crystal	space group	case	theory	remark	result
In5GaAlP7	R3m	neutral aluminum antisite on the phosphorus site (Al_P) (site 3 of 7), simulation box of 42 atoms	SCAN0	doubtful	total magnetization of the cell 0.500 μB; highest spin magnetic moment among all atomic sites 0.052 μB
KLi3Ta4O12	Im-3	Ge substituting for Ta, 1 in 8	LDA	-	total magnetization of the cell 1 μB; highest spin magnetic moment among all atomic sites 0.108 μB
monoclinic LaTaO4	P21/c	Ce substituting for La, 1 in 4	PBEsol	-	total magnetization of the cell 1 μB; highest spin magnetic moment among all atomic sites 0.792 μB
Cr2Ti2NbN5	I4mm	neutral vacant chromium site (Va_Cr) (site 2 of 2), simulation box of 50 atoms	r2SCAN	not the ground state; doubtful	total magnetization of the cell 24.57 μB
RbSbS2	P-1	chlorine at the sulfur position (Cl_S) (site 1 of 4), substituted fraction x = 1/16	r2SCAN	-	total magnetization of the cell 1 μB; highest spin magnetic moment among all atomic sites 0.260 μB
Ca3BSbO3	P6_3/mmc	phosphorus at the oxygen position (P_O), substituted fraction x = 1/18	r2SCAN+D3(BJ)-ATM	-	total magnetization of the cell 1 μB; highest spin magnetic moment among all atomic sites 0.150 μB
V3CrSe8	R-3m	phosphorus at the selenium position (P_Se) (next to 1 Cr and 2 V), substituted fraction x = 1/16	HSE06	-	total magnetization of the cell 11.57 μB; highest spin magnetic moment among all atomic sites 2.969 μB
CsClF6	R-3	neutral interstitial lithium (Li_i), simulation box of 24 atoms	r2SCAN+D3(BJ)-ATM	-	total magnetization of the cell 1 μB; highest spin magnetic moment among all atomic sites 0.440 μB
CdZnSSe	P3m1	chlorine at the sulfur position (Cl_S) (next to 4 Cd), 25% Cl-doped	PBEsol+D3(BJ)	doubtful	total magnetization of the cell 0.119 μB; highest spin magnetic moment among all atomic sites 0.020 μB
MgBrAt	C2/m	aluminum at the magnesium position (Al_Mg), substituted fraction x = 1/12	r2SCAN+D3(BJ)	-	total magnetization of the cell 1 μB; highest spin magnetic moment among all atomic sites 0.426 μB
Ga2S2Te	I4_1md	bromine at the tellurium position (Br_Te), substituted fraction x = 1/6	r2SCAN+D3(BJ)	-	total magnetization of the cell 1 μB; highest spin magnetic moment among all atomic sites 0.136 μB
BaCaSn2O6	Pmn2_1	nitrogen at the oxygen position (N_O) (site 1 of 4), substituted fraction x = 1/24	LDA	-	total magnetization of the cell 1 μB; highest spin magnetic moment among all atomic sites 0.666 μB